Simulation summary

Crystal & Space group & System & Functional & Remark & Result \\
\hline
Hf2Zr4MnSn2 & Amm2 & - & HSE06 hybrid DFT & - & volume 21 Å³/atom \\
molybdenum phosphide (MoP) & P63/mmc, no. 194 & +2% (0001) biaxial strain, out-of-plane dimension fixed & r2SCAN meta-GGA & - & lowest optical phonon at the zone centre (negative if imaginary) 156.7 cm⁻¹ \\
Ag2HfWO6 & Fm-3m & - & HSE06 hybrid DFT & - & volume 13 Å³/atom \\
IrCo2PtAl4 & R-3m & - & r2SCAN meta-GGA & - & net magnetic moment 0.2 μB/atom \\
Cr2WTaC4 & C2/m, no. 12 & - & PET-OMat-S (machine-learned potential) & without LO-TO splitting & highest zone-center phonon frequency 665 cm-1 \\
Cs4HClBr2 & P2/m, no. 10 & - & DFT-LDA & doubtful & hole mass (harmonic mean over directions) 2.158 m_e \\
ordered Sc0.5In0.25Al0.25N & P4mm, no. 99 & - & GGA-PBEsol & - & formation energy -1.2 eV/atom \\
PbCuYS3 & P21/m, no. 11 & - & HSE06 hybrid DFT & - & mean distance from the Pb site to its 3 nearest neighbours 3.025 Å \\
Cu2Mg2Ba3As4 & P-3m1, no. 164 & under uniaxial strain of +2% in the [11-20] direction, other dimensions fixed & HSE06 hybrid DFT & - & calculated smallest direct gap 1.214 eV; energy relative to the unstrained cell 2.954 meV/atom; uniaxial stress, positive in tension 1.889 GPa \\
CdPt5 & Cmmm, no. 65 & - & SevenNet-l3i5 (machine-learned potential) & - & lowest optical phonon at the zone centre (negative if imaginary) 73.04 cm⁻¹ \\
OsLaRa2O6 & Fm-3m, no. 225 & biaxially strained by +1% in the (001) plane & r2SCAN meta-GGA & - & density 8.777 g/cm³; mean distance to the nearest neighbour 2.241 Å; shortest distance from Os to its first shell of neighbours 1.976 Å; longest distance from Os to its first shell of neighbours 1.993 Å; strain normal to the (001) plane -0.560 % \\
potassium hexafluoroaluminate (K3AlF6) & Fm-3m, no. 225 & biaxially strained by -1% in the (001) plane & HSEsol & - & calculated smallest direct gap 8.534 eV \\
BiCsSe2 & R3m, no. 160 & - & PET-MAD-S 1.6 (machine-learned potential) & - & formation energy -0.9 eV/atom \\
Zr5Ge3 & P63/mcm, no. 193 & 3 GPa & GGA-PBEsol & - & volume 19 Å³/atom \\
Cu2ZnGeSTe3 & Cm & +2.4% biaxial strain in the (001) plane, other dimensions held & MACE-MPA-0 (machine-learned potential) & - & energy relative to the unstrained cell 9.067 meV/atom; mean in-plane stress, positive in tension 2.215 GPa \\
AlNi2V & P4/mmm, no. 123 & biaxially strained by -2% in the (001) plane & MS-PBEl & - & density of states within about 0.2 eV of the Fermi level 0.900 states/eV per atom; mean Fermi velocity 3.143 10⁵ m/s; energy relative to the unstrained cell 5.188 meV/atom; mean in-plane stress, positive in tension -4.289 GPa \\
IrCuMo4WTa & Pmm2, no. 25 & biaxially strained by +3% in the (010) plane & HISS & - & energy relative to the unstrained cell 46.24 meV/atom; mean in-plane stress, positive in tension 13.84 GPa \\
Al3Ir2Mn & P4/mmm, no. 123 & biaxially strained by -3.6% in the (110) plane & optB86b-vdW & - & calculated band gap 0.0 eV \\
ordered Sr2InAg3Sn1.5Ge2.5 & Fmm2, no. 42 & - & r2SCAN meta-GGA & - & density 6.817 g/cm³; mean distance to the nearest neighbour 2.826 Å; lattice constant a 8.842 Å; lattice constant b 8.974 Å; lattice constant c 23.90 Å; mean distance from the Ag site to its first shell of neighbours 2.802 Å \\
UBa2Na2O2S4 & P-1, no. 2 & +4.5% (001) biaxial strain, out-of-plane dimension fixed & HSE06 hybrid DFT & - & calculated band gap 2.6 eV \\
ZnMg3N2O & P4/mmm, no. 123 & - & HSE06 hybrid DFT & - & volume 11 Å³/atom \\
IBr3 & P-1, no. 2 & 4 GPa & r2SCAN+D3(BJ) & doubtful & mean electron effective mass 0.26 m_e \\
NbV4 & R-3m, no. 166 & - & MACE-MPA-0 (machine-learned potential) & - & shear modulus (Hill average) 19.74 GPa; Young's modulus (Hill average) 56.88 GPa; elastic constant C11 190.7 GPa; elastic constant C12 128.7 GPa; elastic constant C13 177.4 GPa; elastic constant C33 216.3 GPa \\
Fe2RuOsP4 & Pm, no. 6 & - & r2SCAN+SOC & - & largest orbital moment on one atom, in size 0.004 μB \\